Computed values

CsRbSrSn2S4 (space group Cm) by HSE06 => enthalpy of mixing ΔH_mix from the C2/m end members Cs2SrSn2S4 and Rb2SrSn2S4 1.899 meV per atom